With r²SCAN+rVV10, we obtain for LaAgSb2 in P4/nmm a density of states within about 0.2 eV of the Fermi level of 0.205 states/eV per atom.
Calculations on Zr3VC2N2 in P-6m2 with HSE yield a density of states within about 0.2 eV of the Fermi level of 0.329 states/eV per atom.
With r²SCAN, we obtain for AuIn2 in I4/mcm a density of states within about 0.2 eV of the Fermi level of 0.345 states/eV per atom, a Drude plasma energy (mean over directions) of 6.965 eV, a Drude plasma energy (in the basal plane) of 7.126 eV, a Drude plasma energy (along c) of 6.630 eV, a resistivity times mean free path, ρλ (mean over directions) of 12.04 10⁻¹⁶ Ω m² and a resistivity times mean free path, ρλ (in the basal plane) of 11.63 10⁻¹⁶ Ω m².
With r²SCAN, we obtain for Mo5Nb3 in P4/mmm (in the Ta5Nb3 lattice) a density of states within about 0.2 eV of the Fermi level of 0.533 states/eV per atom.